Computed values

Compound  Symmetry  Case  Theory  Remark  Result
F on O's site in amorphous In-Ga-Zn oxide (In:Ga:Zn = 5:1:3)  -  at an O site originally bonded to Ga at 1.88 Å, In at 2.16 Å, In at 2.18 Å, In at 2.23 Å  HISS  a learned potential made the glass; not checked against measurements; one site in one model  reaction energy E_r for occupying the vacant O site from ½F2 (charge state going from 0 to +1, electron chemical potential at the CBM, negative if downhill) -4.78 eV; reaction energy E_r for occupying the vacant O site from ½F2 (charge state going from +2 to +1, electron chemical potential at the CBM, negative if downhill) -4.53 eV
Ti(HCl)(NH)(a) → Ti(NH)(a) + HCl(a), TiN(100), N/Ti termination  -  -  harmonic transition-state theory on r2SCAN+rVV10//rev-vdW-DF2  the same calculation in rev-vdW-DF2 missed its lab check on barriers; freeing the products takes more than this barrier; only an estimate, as no saddle converged; a reactant or product has no intact minimum; further bonds break past the saddle  log10 k_fwd (s⁻¹) at 200 °C 8.9; log10 k_fwd (s⁻¹) at 300 °C 9.7; log10 k_fwd (s⁻¹) at 400 °C 10.2
CH3CHCHC(ads) → CH3CCHC(ads) + H(ads) on the Ru(10-15) surface  -  -  r2SCAN+rVV10//rev-vdW-DF2  the same calculation in rev-vdW-DF2 missed its lab check  activation energy from the adsorbed reactant 0.22 eV
chlorine interstitial (Cl_i) in low-density amorphous InGaZnO4, density 4.75 g/cc  -  at a site where it relaxes in charge state -1 to a chloride ion with one Cl–Zn bond of 2.28 Å and two Cl–In bonds of 2.83 and 2.98 Å, Fermi level at the CBM, relative to ½Cl2  DFT-HSE06  a learned potential made the glass; not checked against measurements; one site in one model  energy of formation for charge state -1 -1.91 eV
bare Mo(110)  -  Cl atom (bonded to 3 Mo of the surface) of the adsorbed product of the step MoOCl4 → MoOCl3* + Cl*, coverage 0.89 per nm²  RPBE ΔSCF on r2SCAN+rVV10 geometries  not checked against measurements; the product may have lower forms  ΔBE(Cl 2p3/2) vs. Cl bonded to Mo in MoOCl4(g) (adsorbate-free surface work function Φ added) -1.83 eV
low quartz (SiO2)  -  complex formed by interstitial fluorine and interstitial hydrogen, charge +1, spin 1/2, about C1 symmetry, nucleus: H with 1 O at 1.01 Å, part of the defect, 4.11 Å from the atom with the most spin  PBEsol on HSE06 geometries  HSE06, which gave the structure, may spread the hole too far  isotropic hyperfine constant a of the ¹H nucleus 1.83 MHz; axial component b of the ¹H hyperfine tensor (with A∥ = a + 2b) 1.08 MHz; spin density integrated over the atom's Voronoi cell 0.001 electrons
diamond cubic Si  -  antimony–vacancy pair, charge -2, spin 1/2, about D3d symmetry, nucleus: Si with 4 Si at 2.36 to 2.39 Å, 2.39 Å from the atom with the most spin, mean of 6 alike  DFT-HSE06  probably depends on the cell's size; sensitive to the k-mesh  spin density integrated over the atom's Voronoi cell 0.024 electrons; net s-electron spin within the atom's projector augmented-wave sphere 0.002 electrons; spin-up minus spin-down p occupation in the atom's PAW sphere 0.007 electrons; d contribution to the site's PAW-sphere spin magnetisation 0.001 electrons
bixbyite In2O3  -  interstitial titanium  DFT-HSE06  a lower state may be missing; this method missed its lab check on levels  spectral width of the emission at T = 300 K (h⁺ capture, initial q = +3) 0.71 eV
H-covered Si(001)-2×1 with unrebonded SB steps  -  reaction H* + H* → H2(g) (recombinative desorption) at two neighbouring atoms of a step's edge (Ge-H and Ge-H), 4.73 nm² cell  rev-vdW-DF2//r2SCAN+rVV10  r2SCAN+rVV10 missed its lab check on barriers; a spin crossing wasn't calculated; a state with two lone dangling bonds may have a lower, spin-polarized form; includes a rearrangement after desorption  energetic span δE, max(E_j − E_i) with state j after state i, desorption included 1.63 eV
cubic AlPt  P213  platinum interstitial  r2SCAN + transition-state theory with r2SCAN vibrations  this method missed its lab check on diffusion in compounds  log₁₀ of the defect's own diffusivity (cm²/s, not multiplied by defect concentration) at 300 °C -10.6
Si2N2O (amorphous)  -  one Kr atom, at one cell's bottleneck, in a ring of 6 Si, 3 N and 3 O atoms, centred 1.46 Å from the nearest atom of the undisturbed glass, closest contact Kr to Si 2.24 Å, at the transition state  r2SCAN+rVV10  a learned potential made the glass; bonds of the glass change  Bader charge on Kr -0.03 e; Δr_max of the host atoms 1.72 Å; ΔE_strain of the amorphous host 5.03 eV; residual deformation energy of the host after guest removal 1.42 eV
a shorted capacitor of wurtzite AlN (0001) between Rh(111) electrodes  -  8 cation planes thick, fcc Rh strained to fit the film, abrupt single-domain model  self-consistent HSE06 on r2SCAN+rVV10 geometries  not checked against measurements; a hybrid is unreliable in the metal  out-of-plane electric field E_film (negative if opposed to the polarization P) -0.8 MV/cm
amorphous Ga-Zn oxide (Ga:Zn = 5:1)  -  O atom (bonded to 2 Ga and 1 Zn; 2.76 Å from the defect) at interstitial H (charge +1; as a hydroxyl; nearest metals Ga at 2.4 Å, Zn at 2.4 Å, Ga at 2.6 Å, Ga at 3.1 Å and Ga at 3.2 Å)  DFT-r2SCAN  such values missed their lab check; a learned potential made the glass; the sign means little, as η is near 1  ¹⁷O quadrupolar coupling constant C_Q 5.34 MHz; asymmetry parameter η of the electric field gradient tensor 0.94
rhombohedral NbLiO3  R3c  arsenic substitutional on niobium  DFT-HSE06  -  d_NN(As–O) at q = +4 1.66 Å; displacement of As from the lattice site in charge state +4 1.02 Å; d_NN(As–O) at q = +2 1.66 Å; displacement of As from the lattice site in charge state +2 0.62 Å; d_NN(As–O) at q = 0 1.78 Å; displacement of As from the lattice site in charge state 0 0.04 Å
hydroxylated (0001) surface of α-Al2O3 with a bridging OH density of 15.3 nm⁻²  -  C atom (bonded to H and 2 C; one of 5 alike) of intact adsorbed MgCp2, at a coverage of 0.73/nm²  HSE06 ΔSCF on r2SCAN+rVV10 geometries  its lab check passed, but had no case like this; partly dissociated, with a bond stretched by over 18%  C 1s BE (vs. E_vac of the adsorbate-free surface, one-point calibration to experiment) 287.19 eV
gas-phase dissociative electron attachment e⁻ + GeMe3(NHtBu) → GeMe2(NHtBu)⁻ + CH3  -  -  ωB97M-V//ωB97X-D3(BJ)  not checked against measurements  0 K thermochemical threshold energy 1.97 eV
gaseous InI  -  name: indium monoiodide  CCSD(T)//ωB97X-D3(BJ)  not checked against measurements; the ion may have a lower form  adiabatic IP 8.77 eV
substitutional N at the O site in a-InGaZnO with In:Ga:Zn = 2:1:1  -  n-type limit (E_F at the CBM), chemical potentials set by ½N2 and ½O2, original first shell of the O site: Ga at 1.87 Å, In at 2.10 and 2.25 Å  DFT-r2SCAN  a learned potential made the glass; not checked against measurements, and a related check on crystals missed; a single hole may be bound too weakly; one site in one model  energy of formation for charge state 0 4.46 eV
gas-phase negative ion formation via e⁻ + RhClBr → RhCl⁻ + Br  -  -  B2GP-PLYP-D3(BJ)//ωB97X-D3(BJ)  not checked against measurements  0 K thermochemical threshold energy 1.08 eV
cubic AlRh  Pm-3m  APB on (110), displacement vector 1/2[1-11], after lateral sliding from the ideal structure, 2% in-plane biaxial compressive strain  RPBE on r2SCAN geometries  the same calculation in r2SCAN missed its lab check  fault energy per unit area 552 mJ/m²
wurtzite GaN with Sc on 25% of the cation sites, with the dopants confined to every second basal plane  -  stress-free, Ga36Sc12N48 cell  DFT-HSE06  -  lattice constant a 3.270 Å; lattice constant c 5.223 Å
4H-SiC  -  complex formed by a boron substitutional on silicon and a carbon antisite on the silicon site, 4H host, C1-symmetric defect of net charge +1  DFT-r2SCAN  the structure may be metastable in r2SCAN; the structure changed as it relaxed; further local modes may be missing  minimum C-C bond distance at the defect site 1.504 Å; mean separation of the defect's boron atom from 3 neighbouring carbon atoms 1.636 Å; total magnetic moment (spin contribution) 0 μB
gas-phase reaction GeHF3 → GeHF2 + F  -  -  CCSD(T)//PBE0-D3(BJ)  -  bond dissociation enthalpy, ΔH_298 540.7 kJ/mol
cubic BAs  F-43m  Si on B's site, charge +1  DFT-r2SCAN  such values missed their lab check  initial-state As 3d BE shift vs. the perfect crystal (avg. of 4 atoms, 2.3 Å from defect center) 0.63 eV